DFT results

HfSiO4 (I41/amd), -2% biaxial strain in the (110) plane by r²SCAN -> calculated smallest direct gap 6.290 eV
Al4NP3 (Amm2, no. 38) by PBEsol -> shear modulus (Hill average) 49.54 GPa, Young's modulus (Hill average) 127.1 GPa, Poisson's ratio (Hill average) 0.283, Vickers hardness (empirical estimate) 7.480 GPa, longitudinal speed of sound in a polycrystal 8.013 km/s, transverse speed of sound in a polycrystal 4.410 km/s
Ag2ZnGeS4 (I-42m) by HSE12s -> calculated band gap 1.9 eV; vs measured: band gap 2.5 eV (tetragonal)
LaSc2In (P4/mmm, no. 123), using the LaY2In cell parameters by r²SCAN -> lowest optical phonon at the zone centre (negative if imaginary) 65.91 cm⁻¹
Ti5Mo (P4/mmm, no. 123) by PET-MAD-S 1.6 (machine-learned potential) (remark: without LO-TO splitting) -> highest zone-center phonon 232 cm⁻¹
ScVO4 (scandium orthovanadate) (Cmcm, no. 63) by r2SCAN+D3(BJ) -> static dielectric constant 13
Sb2S5 (antimonic sulfide) (C2/c, no. 15) by r²SCAN -> volume 25 Å³ per atom
Lu2BiPO6 (R3m) by MACE-MPA-0+D3(BJ) (machine-learned potential) -> shear modulus (Hill average) 19.56 GPa, Young's modulus (Hill average) 54.31 GPa, Poisson's ratio (Hill average) 0.388, longitudinal speed of sound in a polycrystal 3.934 km/s, transverse speed of sound in a polycrystal 1.681 km/s, elastic Debye temperature 222.4 K
AgY2 (P4/mmm, no. 123) by HSEsol+SOC -> calculated band gap 0.0 eV
PdCuSi2 (P4/mmm, no. 123) by MACE-MPA-0 (machine-learned potential) -> formation energy 0.0 eV per atom
montroydite (mercury monoxide), [100]–[001] shear strain: +1.12% by r2SCAN+D3(BJ) (remark: without LO-TO splitting) -> highest zone-center phonon 592 cm⁻¹
Ga7P2As4Sb (R3m, no. 160) by r2SCAN+D3(BJ) -> formation energy -0.4 eV per atom
LaCd (Cmcm, no. 63) by HSE06 -> formation energy -0.3 eV per atom
CdSbO2F (P21/m) by LDA -> volume 15 Å³ per atom
HfZr3V4N4 (I4mm, no. 107) by MACE-MPA-0 (machine-learned potential) -> shear modulus (Hill average) 126.0 GPa, Young's modulus (Hill average) 321.0 GPa, elastic constant C11 439.7 GPa, elastic constant C12 136.3 GPa, elastic constant C13 135.9 GPa, elastic constant C33 427.6 GPa
AgInTe2O8 (C2/m, no. 12) by SevenNet-0 (machine-learned potential) -> lowest optical phonon at the zone centre (negative if imaginary) 42.45 cm⁻¹
WRu3Ge4 (R3) by PBEsol -> bulk modulus 202 GPa
Pd3Al (I4/mmm, no. 139) by PET-OMAD-S (machine-learned potential) -> formation energy -0.6 eV per atom
In2SnS (I-42d, no. 122), biaxially strained by +1.5% in the (001) plane, cell otherwise fixed by r²SCAN (remark: without LO-TO splitting) -> highest zone-center phonon 211 cm⁻¹
MgPtTe (F-43m, no. 216) by PET-MAD-S 1.6 (machine-learned potential) -> shear modulus (Hill average) 27.98 GPa, Young's modulus (Hill average) 76.17 GPa, elastic constant C11 123.0 GPa, elastic constant C12 75.70 GPa, elastic constant C44 31.32 GPa, Poisson's ratio (Hill average) 0.361
Zn2SnGe2O8 (C2/m) by HSE06 (remark: doubtful: it includes the strain energy of another functional's geometry) -> energy of mixing from Zn2Ge3O8 and Zn2Sn3O8 in the C2/m structure 29.49 meV/atom
CdIn5 (P4/mmm, no. 123) by HSE06 -> calculated band gap 0.0 eV
Cu2Te2S (C2/m, no. 12), biaxially strained by +3% in the (001) plane, cell otherwise fixed by PBEsol -> density of states within about 0.2 eV of the Fermi level 0.479 states/eV per atom, energy relative to the unstrained cell 16.11 meV/atom, mean in-plane stress, positive in tension 3.663 GPa
C3IN (P21/m, no. 11) by PBEsol+D3(BJ) (remark: doubtful: it relaxed to a cell whose proportions differ from the given one's by over 8%) -> volume 20 Å³ per atom